First-principles data

## β-Si3N4(0001) slab terminated by 6.0 NH2 and 6.0 NH per square nanometer of surface, Hf atom (in C2H10HfN3; bonded to 3 N, and to 3 N of the surface) of the adsorbed product of the step N-Hf(NH2)(NMe2)2* + NH3 → N-Hf(NH2)2(NMe2)* + HNMe2 (earlier: Hf(NMe2)4 binds at N-H and loses NMe2 as HNMe2, then NH3 replaces the grafted group's NMe2 with NH2, releasing HNMe2), at a coverage of 0.67/nm²
r2SCAN+rVV10 results
remark: the product may have lower forms
shortest bond length Hf-N: 2.05 Å
longest bond length Hf-N: 2.11 Å
shortest bond length Hf-N (to the surface): 2.13 Å
longest bond length Hf-N (to the surface): 2.75 Å
height above the adsorbate-free surface's top heavy atom: 1.4 Å

## Ru(0001) surface with a 1/4 ML p(2×2) oxygen adlayer in hcp hollow sites, Hf atom (bonded to 4 N, and to O of the surface) of intact adsorbed Hf(NMe2)4, at a coverage of 0.99/nm²
r2SCAN+rVV10 results
shortest bond length Hf-N: 2.04 Å
longest bond length Hf-N: 2.37 Å
bond length Hf-O (to the surface): 2.18 Å
height above the adsorbate-free surface's top heavy atom: 1.6 Å

## pristine (0001) facet of hexagonal-phase La2O3, Hf atom (in C6H18HfN3; bonded to 3 N, and to 2 O of the surface) of the adsorbed product of the step Hf(NMe2)4 → Hf(NMe2)3* + NMe2*, at a coverage of 0.83/nm²
r2SCAN+rVV10 results
remark: the product may have lower forms
shortest bond length Hf-N: 2.08 Å
longest bond length Hf-N: 2.16 Å
shortest bond length Hf-O (to the surface): 1.97 Å
longest bond length Hf-O (to the surface): 2.19 Å
height above the adsorbate-free surface's top heavy atom: 2.3 Å